First-principles data

| Crystal | Case | Method | Remark | Result |
|---|---|---|---|---|
| reaction SiH3N(C(CH3)(NCH3))(CH3)* → Me-amd* + SiH3* on Sc/Si-terminated ScSi(010) (axes c < a < b) | Me-amd: N,N'-dimethylacetamidinate | optB88-vdW//rev-vdW-DF2 | not checked against measurements; the program warned about an electronic state | reaction energy at infinite separation of the adsorbed species -0.95 eV |
| dissociative attachment process e + MoOCl$_{3}$ → O⁻ + MoCl$_{3}$ in the gas phase | - | B2GP-PLYP-D3(BJ)//ωB97X-D3(BJ) | not checked against measurements | thermochemical onset at 0 K 4.97 eV |
| Al adatom on the Al/Lu-terminated (111) surface of Cu3Au-type Al$_{3}$Lu | unreconstructed | PBEsol + transition-state theory with r2SCAN vibrations | the same calculation in r2SCAN missed its lab check on pure metals' adatoms; this ideal face wouldn't be stable in equilibrium | log10 of the defect diffusion coefficient in cm²/s at 300 °C -7.4 |
| amorphous form of InGaZnO$_{4}$ | Zn atom (bonded to 4 O; 2.65 Å from the defect) at an O vacancy holding two H (charge +2; as one H on metal and a hydroxyl; the missing O was bonded to 1 Ga and 3 Zn; nearest metals Zn at 1.8 Å, Zn at 1.9 Å, Zn at 2.7 Å, Ga at 3.1 Å and In at 3.4 Å) | HSE06 on r2SCAN geometries | such values missed their lab check; a learned potential made the glass | ⁶⁷Zn quadrupolar coupling constant C_Q -23.6 MHz |
| a-In–Ga–Zn–O with cation ratio In:Ga:Zn = 1:3:2 | O atom (bonded to 1 In, 1 Ga and 1 Zn; 3.09 Å from the defect) at an O vacancy holding two H (charge +2; as one H on metal and a hydroxyl; the missing O was bonded to 2 In and 1 Ga; nearest metals Ga at 1.9 Å, In at 2.1 Å, In at 2.2 Å, Ga at 3.2 Å and Ga at 3.2 Å) | r²SCAN | such values missed their lab check; a learned potential made the glass | ¹⁷O NMR quadrupolar coupling parameter C_Q 4.58 MHz; η (EFG) 0.65 |
| (3-aminopropyl)triethoxysilane adsorbed on bare Ru(0001) | coverage 0.63 per nm², intact | r2SCAN+rVV10 | - | min. d(O–Ru), adsorbate O to surface Ru 2.31 Å; min. d(N–Ru), adsorbate N to surface Ru 2.24 Å; min. d(H–Ru), adsorbate H to surface Ru 1.96 Å; largest change in C-H bond length on adsorption 0.041 Å; largest change in C-O bond length on adsorption 0.028 Å; largest change in Si-O bond length on adsorption 0.020 Å |
| methylated amorphous SiO2 (a model of SiOCH), with 2.8 Si-CH3 and 1.4 OH per nm² | dichlorobis(cyclopentadienyl)hafnium adsorbed, 1.45 nm² cell, gas at 10 Pa | transition-state theory on ωB97M-V//r2SCAN+rVV10 | not checked against measurements; one patch of a glass that a learned potential made; the slab may have a lower form | log10 of the equilibrium site occupancy (fraction of sites) by the intact molecule at 250 °C, neglecting reactions -5.9 |
| a-In–Ga–Zn–O with cation ratio In:Ga:Zn = 1:1:2 | O atom (bonded to 2 In and 2 Zn; to 1 In and 2 Zn without the defect; 3.28 Å from the defect) at an O vacancy (charge +2; the missing O was bonded to 1 In, 1 Ga and 2 Zn; nearest metals Zn at 1.8 Å, In at 2.3 Å, Zn at 2.5 Å, Zn at 3.0 Å and Ga at 3.1 Å) | LAK on r2SCAN geometries | such values missed their lab check; a learned potential made the glass; includes a lasting rearrangement of the glass | ¹⁷O NMR quadrupolar coupling parameter C_Q 1.83 MHz |